DFT results

SnF₄ (001) surface, ligand transfer F* + Ga(CH3)3 → CH3* + GaF(CH3)2, which hands CH3 to a top Sn atom (originally bonded to 6 F), A = 1.65 nm² per surface cell by transition-state theory on r2SCAN+rVV10 (remark: this method missed its lab check on barriers) → log10 of the rate per empty site in s⁻¹ for gas-phase reactant at 1 Torr crossing the barrier at 150 °C -0.2, log10 of the rate per empty site in s⁻¹ for gas-phase reactant at 1 Torr crossing the barrier at 250 °C -0.3, log10 of the rate per empty site in s⁻¹ for gas-phase reactant at 1 Torr crossing the barrier at 350 °C -0.4
reaction Al(EtCp)Cl* → AlCl* + (EtCp)* on Al/Ru-terminated RuAl(110) by harmonic transition-state theory on rev-vdW-DF2 (remark: this method missed its lab check on barriers) → base-10 logarithm of the per-site reverse rate constant in s⁻¹ at 300 °C and unit coverages 9.2
amorphous In-Ga-Zn oxide (In:Ga:Zn = 1:1:4), O atom (bonded to 1 In, 1 Ga and 2 Zn; 2.98 Å from the defect) at an O vacancy holding one H (charge +1; as H on metal; the missing O was bonded to 2 Ga and 2 Zn; nearest metals Ga at 1.8 Å, Ga at 1.9 Å, Zn at 2.5 Å, Zn at 2.7 Å and Zn at 3.3 Å) by HSE06 on r2SCAN geometries (remark: such values missed their lab check; a learned potential made the glass; includes a lasting rearrangement of the glass) → ¹⁷O quadrupole coupling C_Q (eQV_zz/h) 3.43 MHz
Si(110), with one H on each top Si atom, etch step (*Si)(*SiH)SiBr2 → the surface without it + SiBr2(g) (SiBr2 leaving; once the site has reacted with 1 HBr), 1.25 nm² cell by r2SCAN+rVV10 (remark: this method missed its lab check on desorption) → ΔEr (final state: separated products) 1.21 eV, energy required to desorb the volatile reaction product 0.46 eV
twofold-coordinated N with a dangling bond (bonded to two Si) near Si₃N₄/Al₀.₂₅Ga₀.₇₅N interfaces on polar Al₀.₂₅Ga₀.₇₅N faces, 2.4 Å into the amorphous Si3N4 from interface 2, the N face, (000-1), of Al0.25Ga0.75N against Si3N4, total charge 0, reaction: N-H + H′2 → N-H′ + HH′ by RPBE (remark: one path at one site in one model; an end point may not be fully relaxed; the path dips below its end; not checked against measurements) → energy change of the reaction (products minus reactants) 0.00 eV
F-covered monoclinic HfO₂(1̄11), 18.3 F atoms/nm², ligand transfer F* + PCl3 → Cl* + PFCl2, which hands Cl to a top Hf atom (originally bonded to 5 F and 3 O), A = 1.31 nm² per surface cell by HSE06-D3(BJ)//r2SCAN+rVV10 (remark: r2SCAN+rVV10 missed its lab check on barriers; a lower path may exist; the starting site has a lower form; the surface is metastable, as it has a lower form) → activation energy from the adsorbed state 1.68 eV, ΔETS (relative to the separated reactants) 1.02 eV, reverse barrier from the adsorbed products 0.95 eV
ScAl [Pm3̄m], freestanding [110]-oriented nanowire, 0.45 nm in diameter,, 4-atom Al₂Sc₂ repeat unit by PBEsol on rescaled r2SCAN geometries (remark: functionals differ widely on its moments) → largest local magnetic moment on any atom 0.00 μB
amorphous indium gallium oxide with an atomic In:Ga ratio of 2:1, nearest metal to an H on metal at an O vacancy holding two H (charge +2) by r2SCAN ΔSCF (remark: not checked against measurements; a learned potential made the glass; some sites include a lasting rearrangement of the glass) → dispersion (1 s.d.) of gallium 2p core-level shifts among the 5 such sites occupied by gallium 0.24 eV
Ga-substituted wurtzite ZnO (cation-site fraction 12.5%) with compensating cation vacancies (cation-site fraction 6.25%), zero stress, single Zn₃₉Ga₆O₄₈ SQS, monodomain state by PBEsol (remark: the same calculation in r2SCAN+rVV10 missed its lab check) → 33 component of the piezoelectric strain tensor d 13.0 pm/V, 31 component of the piezoelectric strain tensor d -5.8 pm/V, 15 component of the piezoelectric strain tensor d -12.1 pm/V, piezoelectric strain coefficient d33,f of a laterally clamped film, along c 7.28 pm/V
V_S–2H complex near the a-SiO₂/monolayer MoS₂ interface, located in the single layer of MoS₂, 1.5 Å off interface #1 by HSE06+D3(BJ) (remark: one site in one model; a broken-symmetry spin state; not checked against measurements) → binding energy (positive if bound) relative to 2 separate atoms of interstitial H 0.4 Å into the monolayer MoS2 (Fermi level at the CBM of monolayer MoS2) 2.95 eV
adsorbate-free Mo(110), band of the C-N stretch of NH bonded to C and two Mo (mixed with the bend of CH bonded to two C and two Mo; one mode per cell) at the reacting site after the step aniline → NHPh* + H* (aniline dissociates at a bond to H), A_cell = 1.1 nm² by r2SCAN+rVV10 (remark: the product may have lower forms) → mean bond length ⟨r⟩ of the stretching bonds 1.405 angstrom, longitudinal Cartesian force constant between the bonded atoms 23.5 eV/Å², contrib. of named motion to band 54 %
gas-phase reaction Hf(SiH3)(OMe)3 → Hf(OMe)3 + SiH3 by a collision-limit estimate on PBE0-D3(BJ) (remark: not checked against measurements) → log10 of an upper bound on the high-pressure rate constant in s⁻¹ at 200 °C -11.3, log10 of an upper bound on the high-pressure rate constant in s⁻¹ at 300 °C -6.0, log10 of an upper bound on the high-pressure rate constant in s⁻¹ at 400 °C -2.3
a-SiO₂ terminated by OH at an areal density of 4.1 nm⁻², band of the C-H stretch of CH bonded to two C and Ru (4 modes per cell) at the reacting site before the step O-H* + O-Ru(EtCp)* → (O)2Ru* + EtCpH (earlier: Ru(EtCp)(dmpd) binds at O-H and loses dmpd as Hdmpd; dmpd = 2,4-dimethylpentadienyl), A_cell = 1.5 nm² by PBEsol (remark: one small patch, and a learned potential made the glass) → mean bond length ⟨r⟩ of the stretching bonds 1.092 angstrom
aqueous conversion of [Ti(C6H4O2)(H2O)4]⁺ (octahedral, doublet, ligand bound by 2 phenolic O) to [Ti(C6H5O2)(OH)(H2O)3]⁺ (octahedral, doublet, ligand bound by 1 phenolic O and 1 phenolic OH, protonated at coordinated phenolic O), balanced by liquid water; ligand, in any protonation state: catecholate by LC-ωPBE-D3(BJ)/SMD//B3LYP-D4 with no outer waters (remark: not checked against measurements) → standard Gibbs free energy change at 25 °C 6.7 kJ/mol
cobalt disilicide (CoSi₂) [Fm3̄m], randomly located silicon vacancy defects (V_Si), Mott two-current model, 12.1 in every 100 lattice sites, equivalent to 18% of Si sites, spins initialized ferromagnetically, lattice vibrations neglected, direction-averaged by LDA + Kubo-Greenwood on PBEsol geometries (remark: spin mixing could raise it; the true value may be far higher, owing to localization; the lattice partly rebuilt itself on relaxing; a cell changed shape, which a film might not allow; not fully relaxed) → ρ0 261 micro-ohm cm, residual electrical resistivity normalized by defect concentration 22 μΩ cm per % of sites
rhodium (111) surface, bare before adsorption, with 24.1 × 10¹⁴ H atoms/cm² adsorbed, reaction H(g) → H(surface), A = 0.75 nm² per surface cell by rev-vdW-DF2//r2SCAN+rVV10 (remark: r2SCAN+rVV10 missed its lab check; a rebuilt layer, which a real surface needn't reach; r2SCAN+rVV10's magnetism here may be an artefact) → average ΔE of reaction over the coverage range from zero to the present coverage -2.68 eV